First-principles data

4H-SiC (P63mc), C on Si's site next to Mg on Si's site, in its lowest form at each charge | DD-r2SCAN (remark: not checked against measurements) | E(-1/-2) - E_VBM: 1.74 eV | rate of change with pressure of E_T − E_V for the (-1/-2) level: 3 meV/GPa | linear pressure coefficient of E_CBM − ε(-1/-2): 0 meV/GPa
Al4Sb3As (P-43m), Fe_i, an ordered alloy | DD-RSH-CAM (remark: a lower state may be missing; spin-orbit coupling matters here, and is left out; a less sure level; may be too deep; less sure for a partly filled d or f shell; this method missed its lab check) | E(+1/0) - E_VBM: 1.23 eV | E_CBM - E(+1/0): 0.25 eV
C (carbon) (Fd-3m), V_C-N_C pair, net spin 0 μB at charge +1 and 1 μB at charge 0 | DD-r2SCAN (remark: may be a broken-symmetry spin state) | E(+1/0) - E_VBM: 0.72 eV | E_CBM - E(+1/0): 4.86 eV
cubic strontium titanate, Rh_Sr | G0W0@r2SCAN + r2SCAN relaxation energies (remark: less sure for a partly filled d or f shell; the host's gap is unsure; not converged with the cell's size; not checked against measurements) | E(+3/+2) - E_VBM: 0.54 eV | E(+2/+1) - E_VBM: 0.72 eV
BiSbTe3 (P2/m), Sr_Sb, an ordered alloy | HSE06 + a hydrogenic model with r2SCAN's band mass (remark: an unsure finite-size correction; spin-orbit coupling matters here, and is left out; this method missed its lab check) | E(0/-1) - E_VBM: 0.00 eV | E_CBM - E(0/-1): 0.63 eV
zinc-blende GaSb (F-43m), Ir on Ga's site | G0W0@r2SCAN + r2SCAN+rVV10 relaxation energies (remark: an unsure finite-size correction; spin-orbit coupling matters here, and is left out; less sure for a partly filled d or f shell; not converged with the cell's size; not checked against measurements) | E(0/-1) - E_VBM: 0.65 eV
monoclinic zirconia (P21/c), vanadium replacing Zr, net spin 2 μB at charge -1 and 3 μB at charge -2 | r2SCAN (remark: this method missed its lab check) | E(-1/-2) - E_VBM: 3.80 eV | E_CBM - E(-1/-2): 0.35 eV
α-alumina (R-3c), Sc_Al, in its lowest form at each charge | HSEsol (remark: not checked against measurements) | E(+1/0) - E_VBM: 0.12 eV | rate of change with pressure of E_T − E_V for the (+1/0) level: -10 meV/GPa | linear pressure coefficient of E_CBM − ε(+1/0): 60 meV/GPa